Ga-Zn-O in the amorphous phase (Ga:Zn at. ratio 1:5), O atom (bonded to 1 Ga and 2 Zn; 3.70 Å from the defect) at an O vacancy (charge 0; the missing O was bonded to 4 Zn; nearest metals Zn at 1.5 Å, Zn at 1.8 Å, Zn at 1.9 Å, Zn at 2.5 Å and Zn at 3.3 Å); r²SCAN (remark: such values missed their lab check; a learned potential made the glass); ¹⁷O QCC (C_Q): 5.21 MHz; EFG tensor asymmetry: 0.54
zinc-blende ZnS, point defect N_S, charge -1, atom: S with 4 Zn at 2.32 to 2.42 Å, 3.7 Å from the defect; r²SCAN; net Bader charge on S in the ground state: -0.95 e; Δq_Bader(S) relative to the pristine bulk: 0.00 e
amorphous In-Ga-Zn-O (In:Ga:Zn = 1:1:2), Zn atom (bonded to 3 O and 1 H; to 4 O without the defect; 1.81 Å from the defect) at interstitial H (charge -1; as H on metal; nearest metals Zn at 1.7 Å, Zn at 1.8 Å, Zn at 2.8 Å, Zn at 3.0 Å and In at 3.0 Å); HSE06 on r2SCAN geometries (remark: such values missed their lab check; a learned potential made the glass; usually not the lowest form at this charge); C_Q (e²qQ/h) of ⁶⁷Zn: 17.5 MHz
Cu (copper) [Fm-3m], free-standing (110) slab, 1.14 nm thick,, 9 atomic planes, ordered array of 5.5 F adatoms per nm² on the upper surface; PBEsol on rescaled r2SCAN geometries; electronic density of states D(E_F) per atom of the conducting material: 0.328 states/(eV atom)
interstitial H near the interface of nitrided SiO2 on Si(110), 5.1 Å into the amorphous SiO2 from interface 2, bonded to 1 O at charge +1, bonded to 1 Si at charge -1; HSE06 (remark: one site in one model; shallow levels aren't counted; its depth differs with its charge); stable defect charge at E_F − E_V = 0, with E_V that of Si: 1 e; charge state of lowest formation energy at the Si conduction band minimum: -1 e
Si-O bond cleavage in Si(CH2CH2CF3)(OH)2-OSiH3 by OH⁻ in water (cluster model of a low-k film or silane monolayer), extra explicit waters: 3, etchant: 1 M, mechanism: associative; ωB97M-V/SMD//B3LYP-D4 (remark: this method missed its lab check); ΔG‡(25 °C, largest rise from reactants or any earlier minimum): 49.8 kJ mol⁻¹; base-10 logarithm of the per-bond Eyring rate in s⁻¹ at 25 °C and an etchant concentration of 1 mol L⁻¹: 4.1; log_10 of the second-order transition-state theory rate constant per bond in M⁻¹ s⁻¹ (25 °C, dilute limit): 5.2
GaSb (F-43m) with Mg on 1.56% of the Ga sites (2.7×10²⁰ cm⁻³), periodic array of neutral dopants, at the undoped r2SCAN+rVV10 lattice, no spin-orbit coupling; LAK on r2SCAN geometries (remark: not checked against measurements); Fermi energy below the valence band edge for jellium doping of the pure host to the same hole density: 0.164 eV
O atoms adsorbed on the η2-phase CuAl (001) surface, Al/Cu-terminated, in the b < c < a cell setting, cell cross-section 1.23 nm^2; rev-vdW-DF2; φ (coverage 0.8 nm⁻²): 4.38 eV; layer-averaged Bader charge of the adsorbates at a surface density of 0.8 nm⁻²: -1.62 e
InGaZnO4 with an amorphous structure, O atom (bonded to 1 In and 3 Zn; 3.23 Å from the defect) at an O vacancy with one H 2.3 Å away (charge -1; as H on metal; the missing O was bonded to 1 In and 2 Ga; the metals nearest to the vacant site are Ga at 1.5 Å, Zn at 1.6 Å, Zn at 2.3 Å, Ga at 2.5 Å and Ga at 3.0 Å); r²SCAN (remark: such values missed their lab check; a learned potential made the glass; metals trap two of the electrons, and in HSE06 such forms are almost never as stable as charge +1); ¹⁷O QCC (C_Q): -1.75 MHz; EFG tensor asymmetry: 0.65
ferroelectric o-phase (Pca21) ZrO2 (111) layer between two grounded Ru (0001) contacts, 6 cation planes thick, hcp Ru strained to fit the film, abrupt single-domain model, polarization counted from cubic fluorite, with 1 O added for each outermost cation at its top interface, polarized toward the top interface; RPBE on r2SCAN+rVV10 geometries (remark: not checked against measurements); out-of-plane electric field in the film (negative when opposite to the polarization): 3.0 MV/cm
GaEt3 adsorbed on Ge(100)-(2×1), with one OH and one H on each dimer, and every OH on the same side of the row, intact molecule, surface coverage 0.78 nm^-2; r2SCAN+rVV10 (remark: at best metastable, as a reacted form is lower in r2SCAN+rVV10); energy cost of deforming the surface to its adsorbed geometry: 0.14 eV; distortion energy of the adsorbate, E_dist,ads: 0.19 eV; adsorbate-surface interaction energy relative to the deformed fragments: -1.52 eV; nonlocal correlation contribution to the adsorption energy (dispersion): -0.48 eV
bare rutile-phase TiO2(110) slab, ligand transfer O* + Htfac → O-H* + tfac* (tfac = trifluoroacetylacetonate), which hands tfac to a top Ti atom (originally bonded to 5 O), 1.15 nm^2 surface supercell; r2SCAN+rVV10 (remark: not checked against measurements; sensitive to the slab's thickness); adsorption energy E_ads prior to reaction, with negative values for exothermic adsorption: -1.50 eV; energy of the product relative to the separated reactants: -2.20 eV
hydroxylated monoclinic ZrO2(-111), with 4.5 bridging OH per nm², surface Zr atom (bonded to 7 O, and to F of the adsorbate; 1.5 Å below the adsorbate-free surface's top heavy atom) beside intact adsorbed HF, coverage 0.75 per nm²; r2SCAN on r2SCAN+rVV10 geometries (remark: at best metastable, as a reacted form is lower); net Bader charge of the zirconium atom in the ground state: 2.69 e; Bader atomic charge q(Zr) in the core-hole final state, hole charge counted: 2.74 e
amorphous In-Ga-Zn-O (In:Ga:Zn = 3:1:1), In atom (bonded to 5 O and 1 H; to 5 O without the defect; 2.08 Å from the defect) at an O vacancy holding two H (charge 0; as two H on metals; the missing O was bonded to 3 In and 1 Zn; nearest metals In at 2.1 Å, In at 2.1 Å, Zn at 2.3 Å, In at 2.5 Å and Zn at 2.9 Å); LAK on r2SCAN geometries (remark: such values missed their lab check, which had only other elements; a learned potential made the glass); ¹¹⁵In NMR quadrupolar coupling parameter C_Q: -196 MHz
Hf(HCl)CpNCl adsorbed on Hf/N-terminated HfN(100); optB88-vdW//rev-vdW-DF2 (remark: the same calculation in rev-vdW-DF2 missed its lab check; some starts fell apart, so it may be short-lived); formation energy (reference states: Hf(s), CH4(g), HCl(g), NH3(g), H2(g)): 0.43 eV
NH2 adsorbed on AlN(10-10), with one OH on each top Al and one H on each top N, coverage 1.08 per nm², intact; HSE06-D3//r2SCAN+rVV10 (remark: not checked against measurements; the surface is metastable, as it has a lower form); E_slab+ads − E_slab − E_ads,free: -0.39 eV
Si–N bond cleavage by F⁻ in the silicon nitride cluster model SiF3-NHSiF3 in aqueous solution, extra explicit waters: 3, etchant: 1 M, mechanism: associative; LC-ωPBE-D3(BJ)/SMD//B3LYP-D4 (remark: this method missed its lab check; the change with temperature is unreliable; ωB97M-V's Si-N barriers are far below those from measured etch rates); base-10 logarithm of the per-bond Eyring rate in s⁻¹ at 80 °C and an etchant concentration of 1 mol L⁻¹: 4.6
amorphous In-Ga-Zn-O (In:Ga:Zn = 1:2:1), Ga atom (with a share of the trapped electrons; neighbours O at 1.86, 1.88 and 1.91 Å; nearest metal In at 2.76 Å; 1.31 Å from the defect) at an O vacancy with one H 3.9 Å away (charge -1; as H on metal; the missing O was bonded to 2 Ga and 1 Zn; the metals nearest to the vacant site are Ga at 1.3 Å, Ga at 2.1 Å, In at 2.1 Å, Ga at 3.3 Å and Ga at 3.4 Å); r²SCAN (remark: not checked against measurements; a learned potential made the glass; metals trap two of the electrons, and in HSE06 such forms are almost never as stable as charge +1; without the cell's charged background, about 0.2 eV higher per unit of positive charge; with the core hole its sign may differ); Ga 1s binding energy shift without final-state effects, relative to the Ga average in the defect-free film: 0.01 eV; Ga 1s binding energy shift in the initial-state approximation, relative to the same atom without the defect: 0.01 eV
F-doped Σ9 (221)[1-10] symmetric tilt grain boundary in fcc Ir, sitting substitutionally on Ir positions, solute excess counted as 2.25 solute atoms per nm²; PBEsol + Landauer transport (remark: the same calculation in r2SCAN missed its lab check on pure metals' clean boundaries; may not be converged); RA_doped − RA_clean: 0.038 fΩ m²; area-normalized resistance: 0.648 fΩ m²; average electron reflection coefficient: 56.2 %; Landauer conductance per unit cross-sectional area: 0.8670 ×10¹⁵ S/m²
amorphous In2O3 (in cells of 150 atoms); r²SCAN (remark: a learned potential made the glass); average QTAIM (Bader) atomic charge of In: 1.93 e; average QTAIM (Bader) atomic charge of O: -1.29 e
bulk CuCl crystal [F-43m], etch reaction CuCl(s) + Hacac(g) → Cu(acac)(g) + HCl(g); RPBE//r2SCAN+rVV10 (remark: only r2SCAN+rVV10 has a lab check's verdict); overall reaction energy, normalised to the number of atoms removed: 1.68 eV
am-HfO2 with a surface OH concentration of 6.7 per nm², surface Hf atom (bonded to 7 O, and to Cl of the adsorbate; 3.3 Å below the adsorbate-free surface's top heavy atom) beside intact adsorbed SiMe2Cl2, coverage = 0.84/nm2; r2SCAN+rVV10 (remark: one small patch, and a learned potential made the glass; at best metastable, as a reacted form is lower; a bond of the surface opens); length of the shortest hafnium–oxygen bond: 2.05 Å; longest Hf–O bond length: 2.37 Å; Hf–Cl(ads) bond length: 2.97 Å
GaN (gallium(III) nitride), Al_Ga–Sn_Ga center, charge +1, atom: Sn with 4 N at 2.04 to 2.05 Å, part of the defect; PBEsol ΔSCF on r2SCAN geometries (remark: such values missed their lab check, which had only other elements); Sn 3d BE shift referenced to the tin-on-gallium defect with charge +1: 0.01 eV
InAs (indium(III) arsenide) [F-43m], under uniaxial compression along [110], all other stress components relaxed; r²SCAN (remark: past the first instability in r2SCAN); bond distance r_In–As (bond stretched most by the load, compressive strain 14%): 2.624 Å; bond distance r_In–As (bond stretched most by the load, compressive strain 16%): 2.621 Å; bond distance r_In–As (bond stretched most by the load, compressive strain 18%): 2.625 Å; bond distance r_In–As (bond stretched most by the load, compressive strain 19%): 2.630 Å; bond distance r_In–As (bond stretched most by the load, compressive strain 20%): 2.643 Å
bare Mo(110) surface, band of the skeletal bend at Ru bonded to six C and three Mo (one mode per cell) at the reacting site after the step Ru(dmbd)(CO)3 → Ru(dmbd)(CO)2* + CO* (dmbd = 2,3-dimethylbutadiene), supercell cross-section 1.1 nm²; r2SCAN+rVV10 (remark: the product may have lower forms); assigned motion's contribution to the vibrational band: 17 %
CH* → C* + H* on Al/Ru-terminated RuAl(110); optB88-vdW//rev-vdW-DF2 (remark: not checked against measurements); energy change of the surface reaction, each species adsorbed on its own: 0.02 eV
polar orthorhombic (Pca21) Hf0.5Zr0.5O2 with Ba on 3.12% of the cation sites and compensating vacancies on 1.56% of the O sites, clamped to the polar phase's (111) plane at -2% biaxial strain, in its own lowest orientation, one quasi-random Zr16Hf15BaO63 cell; PBEsol (remark: not checked against measurements); shortest pseudocubic lattice parameter: 5.004 Å; median of the three pseudocubic lattice parameters: 5.047 Å; largest of the three pseudocubic cell lengths: 5.215 Å
CO2/fluorinated w-ZnO(10-10) (11.9 F nm⁻²), intact molecule, surface coverage 0.75 nm^-2; r2SCAN+rVV10 (remark: not checked against measurements; the surface is metastable, as it has a lower form); E_slab+ads − E_slab − E_ads,free: -0.39 eV
(101) surface of α-cristobalite SiO2 with 4.9 Q³ silanols per nm², reaction O-WF5* + AcOH → O-WF4(OAc)* + HF (co-reactant's ligand exchange; following O-H* + WF6 → O-WF5* + HF; the grafted W is bonded to one O of the surface), slab area 1.63 nm² per cell; transition-state theory on RPBE//r2SCAN+rVV10 (remark: r2SCAN+rVV10 missed its lab check on barriers; a lower path may exist); log10 of the number of barrier crossings per second per free site from the gas at 1 Torr and 100 °C: -15.4; log10 of the number of barrier crossings per second per free site from the gas at 1 Torr and 200 °C: -12.4; log10 of the number of barrier crossings per second per free site from the gas at 1 Torr and 300 °C: -10.3; log10 of the number of barrier crossings per second per free site from the gas at 1 Torr and 400 °C: -8.9; base-10 log of the elementary-step rate constant, in s⁻¹, from the adsorbed initial state at 100 °C: -5.9; base-10 log of the elementary-step rate constant, in s⁻¹, from the adsorbed initial state at 200 °C: -2.3
Ga-Zn-O in the amorphous phase (Ga:Zn at. ratio 2:1), H atom (of a hydroxyl; nearest O at 0.987 and 1.62 Å; its O has Ga at 1.85 Å (which has 4 O), Ga at 2.09 Å (5 O)) at interstitial H (charge +1; as a hydroxyl; nearest metals Ga at 2.3 Å, Ga at 2.4 Å, Ga at 2.6 Å, Zn at 2.6 Å and Zn at 3.0 Å); HSE06 on r2SCAN geometries (remark: such values missed their lab check, which had only other elements; a learned potential made the glass); nuclear quadrupole coupling constant C_Q of ²H: 0.220 MHz; EFG tensor asymmetry: 0.14
amorphous In-Ga-Zn-O (In:Ga:Zn = 2:3:1), O atom (bonded to 2 In and 1 Ga; 3.50 Å from the defect) at an O vacancy (charge 0; the missing O was bonded to 2 In and 2 Ga; nearest metals In at 1.9 Å, Ga at 1.9 Å, Ga at 2.4 Å, In at 2.4 Å and In at 3.6 Å); HSE06 on r2SCAN geometries (remark: such values missed their lab check; a learned potential made the glass); ¹⁷O QCC (C_Q): 4.84 MHz
bare Nb(110) surface, etch step CH3F(g) → CH3 (on 3 Nb) + F (on 3 Nb) (CH3F breaking its C-F bond), 1.23 nm^2 surface supercell; RPBE//r2SCAN+rVV10 (remark: not checked against measurements); adsorption energy E_ads prior to reaction, with negative values for exothermic adsorption: 0.08 eV; energy of the product relative to the separated reactants: -2.58 eV